Simulation summary

When Sc2Na2As2O in #139 is calculated with r²SCAN+rVV10, the theoretical density is 3.64 g/cm3, the energy above the convex hull of competing phases is 38 meV per atom and the atomisation energy per atom is 4.52 eV atom⁻¹. When Tl2CN2 in #12 is calculated with r²SCAN+rVV10, the ΔEf is 0.1 eV atom⁻¹. We ran hybrid DFT (HSE06) on MnIn2GaO6 in P-6m2 and found that its bandgap calculated with the HSE06 hybrid functional is 1.26 eV. We ran rev-vdW-DF2 on BeSe in P4/nmm and found that its ΔEf is -0.7 eV atom⁻¹.